Simulation summary

monoclinic Bi3In8 [C2/m]; r²SCAN+rVV10; reflectance (450 nm): 81 %; reflectance (550 nm): 79 %; reflectance (633 nm): 79 %; reflectance (650 nm): 79 %
Y3Ni8Ga [R3m]; r2SCAN; reflectance (450 nm): 51 %; reflectance (550 nm): 56 %; reflectance (633 nm): 59 %; reflectance (650 nm): 58 %
orthorhombic AsLa2Ni [Cmcm]; r²SCAN+rVV10; reflectance (450 nm): 38 %; reflectance (550 nm): 41 %; reflectance (633 nm): 41 %; reflectance (650 nm): 40 %
rhombohedral As3La8PTe4 [R-3m]; r²SCAN+rVV10; reflectance (450 nm): 28 %; reflectance (550 nm): 28 %; reflectance (633 nm): 21 %; reflectance (650 nm): 19 %
CaPdAu11 [C2/m]; r2SCAN; reflectance (450 nm): 49 %; reflectance (550 nm): 55 %; reflectance (633 nm): 64 %; reflectance (650 nm): 66 %
orthorhombic RuScY2 [Pnma]; r2SCAN; reflectance (450 nm): 53 %; reflectance (550 nm): 51 %; reflectance (633 nm): 51 %; reflectance (650 nm): 51 %
tetragonal Ca2In8Rh [P4/mmm]; r2SCAN; reflectance (450 nm): 72 %; reflectance (550 nm): 77 %; reflectance (633 nm): 75 %; reflectance (650 nm): 75 %
orthorhombic La2SbSe5 [Pbam]; r²SCAN+rVV10; reflectance (450 nm): 35 %; reflectance (550 nm): 40 %; reflectance (633 nm): 38 %; reflectance (650 nm): 37 %
tetragonal CoRuScZr [P4mm]; r2SCAN; reflectance (450 nm): 52 %; reflectance (550 nm): 48 %; reflectance (633 nm): 47 %; reflectance (650 nm): 47 %
tetragonal IrPdRh6 [P4/mmm]; r2SCAN; reflectance (450 nm): 77 %; reflectance (550 nm): 81 %; reflectance (633 nm): 82 %; reflectance (650 nm): 82 %
tetragonal LaSbY [P4/nmm]; r²SCAN+rVV10; reflectance (450 nm): 35 %; reflectance (550 nm): 36 %; reflectance (633 nm): 39 %; reflectance (650 nm): 39 %
tetragonal CaCo4Sn6 [I-42m]; r2SCAN; reflectance (450 nm): 50 %; reflectance (550 nm): 51 %; reflectance (633 nm): 51 %; reflectance (650 nm): 51 %
CdI2-type IrTe2; r²SCAN+rVV10; reflectance (450 nm): 49 %; reflectance (550 nm): 44 %; reflectance (633 nm): 44 %; reflectance (650 nm): 45 %
monoclinic PtSi3Y [P2/m]; r2SCAN; reflectance (450 nm): 46 %; reflectance (550 nm): 46 %; reflectance (633 nm): 47 %; reflectance (650 nm): 47 %
tetragonal Co8In [I4/mmm]; r2SCAN; reflectance (450 nm): 55 %; reflectance (550 nm): 68 %; reflectance (633 nm): 68 %; reflectance (650 nm): 68 %
cubic Ba2NiO6Pt [Fm-3m]; r²SCAN+U; reflectance (450 nm): 16 %; reflectance (550 nm): 8 %; reflectance (633 nm): 19 %; reflectance (650 nm): 25 %